Calculated properties

At the HSE06 level, a (010)-oriented surface of CaMgPd (space group Pnma, #62) (thickness t = 8.6 Å) shows a computed bandgap of 0.00 eV.